Calculated properties

At the PBEsol level, As substituting for Si at the Σ9 (221)[1-10] symmetric tilt grain boundary in fluorite CoSi2 (one solute atom per 1.27 nm²) (remark: not checked against measurements) shows an impurity segregation energy at the most favourable site with respect to a substitutional lattice site in bulk CoSi2 (negative = exothermic) of -0.27 eV.
At the PBEsol level, Cl substituting for Si at the coincidence interface of Si-terminated CoSi2(111) with bcc Ta(110) (Γ = 1/1.22 atoms/nm², 5:8 interface supercell, twisted by 24.7°, Ta lattice strained 0.5% and -1.5%) (remark: not checked against measurements; an idealized interface, with no sites tried inside the Ta) shows an impurity segregation energy at the most favourable site with respect to a substitutional lattice site in bulk CoSi2 (negative = exothermic) of -0.92 eV.
According to r2SCAN, an atom of sulfur in place of silicon at the coincidence boundary between (0001)-oriented titanium and the Si-terminated (111) face of CoSi2 (Γ = 1/0.86 atoms/nm², 7:12 interface supercell, twisted by 10.9°, Ti lattice strained -2.2% and -2.2%) (remark: not checked against measurements; an idealized interface, with no sites tried inside the Ti; the partner has distorted; the host has moments that may be an artifact; the interface was relaxed in a higher electronic state) has an impurity segregation energy at the most favourable site with respect to a substitutional lattice site in bulk CoSi2 (negative = exothermic) of -1.77 eV.
At the r2SCAN level, Si-site C at the coincidence heterointerface of CoSi2(111) (Si termination) with TaN(0001) (WC prototype, N termination) (solute on the most open Si site, one per 0.86 nm², 7:12 cell match, 10.9° rotation, TaN strain -2.2% and -2.2%) (remark: not checked against measurements; an idealized interface, with no sites tried inside the TaN; a lower structure may exist; the clean interface may be only metastable) shows an energy of the segregated solute minus that of the solute on a substitutional site in bulk CoSi2 of -0.66 eV.
At the r2SCAN level, Si-site Co at the coincidence heterointerface of CoSi2(111) (Si termination) with Si3N4(0001) (β phase) (substituting on the most open Si site, one antisite atom per 0.49 nm², matched at 4:1 surface cells, rotated by 0°, Si3N4 strained by -1.2% and -1.2%) (remark: not checked against measurements; an idealized interface, with no sites tried inside the Si3N4; the antisite atom relaxes over 1 Å off that site) shows an energy of the segregated solute minus that of the solute on a substitutional site in bulk CoSi2 of 0.37 eV.
According to r2SCAN, an atom of aluminum in place of silicon at the coincidence boundary between (0001)-oriented ruthenium and the Si-terminated (111) face of CoSi2 (on the Si site 2.5 Å from the interface, 1 solute atom per 0.86 nm², 7:13 surface cell match, 5.2° rotation, Ru strained by 2% and 2%) (remark: not checked against measurements; an idealized interface, with no sites tried inside the Ru) has an energy of the segregated solute minus that of the solute on a substitutional site in bulk CoSi2 of -0.07 eV.